Computed values

GGA-PBEsol predicts that a titanium substitutional on vanadium (13-fold site) in a sheet of V₃S₂ (with 6.67% titanium) (remark: doubtful) has a work function Φ of 4.36 eV.